DFT results

Fe3As in P6_3/mmc, no. 194
functional: r2SCAN+SOC
electronic density of states near the Fermi level (within about 0.2 eV): 0.474 states/eV per atom
largest local magnetic moment (spin contribution): 2.742 μB
magnitude of the largest atomic orbital magnetic moment: 0.057 μB
relative total energy (Pm-3m phase taken as zero): 31.42 meV per atom

1T-vanadium(IV) sulfide
functional: rev-vdW-DF2
electronic density of states near the Fermi level (within about 0.2 eV): 0.726 states/eV per atom
mean Fermi speed: 3.164 10⁵ m/s

V5RhGa2 in P-4m2, no. 115
functional: MS2
electronic density of states near the Fermi level (within about 0.2 eV): 0.573 states/eV per atom

Mn2FePtPd2 in P4mm, +1.5% uniaxial strain along [110]
functional: LDA (VWN)
remark: not the ground state
electronic density of states near the Fermi level (within about 0.2 eV): 0.687 states/eV per atom
spin polarisation in the vicinity of the Fermi level: -56.09 %
largest local magnetic moment (spin contribution): 3.865 μB